DFT results

Crystal; Symmetry; Case; Theory; Remark; Result
AlKSe₂; I4/mcm, no. 140; -; PET-MAD-S 1.6 (machine-learned potential); -; formation energy -1.3 eV per atom
cubic Al₃Ti; -; biaxial ε_∥ = +1.5%, (001) plane; rSCAN; -; volume 16 Å³ per atom
LiH₃O₂; C2/m, no. 12; biaxial ε_∥ = +0.75%, (001) plane; DFT-LDA; -; "energy relative to the unstrained cell 0.153 meV/atom; mean in-plane stress, positive in tension 0.518 GPa"
Zn2HgS2Te; Imm2; -; vdW-DF; doubtful: it includes the strain energy of another functional's geometry; formation energy -0.5 eV per atom
Mg5Pd4Pt; P4/mmm; +3.38% shear strain between [100] and [001]; rVV10; doubtful; density of states within about 0.2 eV of the Fermi level 0.277 states/eV per atom
Sn2Zn2TeSSe2; P3m1; -; r²SCAN+rVV10; -; "lattice constant a 3.999 Å; lattice constant c 15.98 Å; density 5.147 g/cm³; mean distance to the nearest neighbour 2.568 Å; shortest distance from Se to its first shell of neighbours 2.724 Å; longest distance from Se to its first shell of neighbours 2.730 Å"
PtSn₃S₇Te; R3m, no. 160; -; HSE06 hybrid DFT; -; volume 24 Å³ per atom
HgNi₆Mn; P4/mmm, no. 123; -; GGA-PBEsol; -; "density of states within about 0.2 eV of the Fermi level 1.188 states/eV per atom; spin polarisation near the Fermi level -25.45 %; largest spin moment on one atom 3.076 μB; magnetocrystalline anisotropy (positive for an easy axis) 0.002 meV/atom; magnetocrystalline anisotropy per volume (positive for an easy axis) 0.033 MJ/m³; orbital moment of the most magnetic element 0.020 μB"
TiRu6Si5; Cmmm; -0.5% uniaxial strain along [010]; HSE06 hybrid DFT; -; volume 12 Å³ per atom
C₂H₁₂Ga₂N₂; P2₁/c, no. 14; under 1.5 GPa pressure; HSE06+D3; -; volume 9 Å³ per atom
NiCdF6; R-3; +2% uniaxial strain along [0001], other dimensions held; GGA-PBEsol; -; "energy relative to the unstrained cell 0.459 meV/atom; uniaxial stress, positive in tension 1.483 GPa"
Ni2PdIn2; P3m1; on the lattice of Ni2CuIn2; r²SCAN+rVV10; -; theoretical band gap 0.0 eV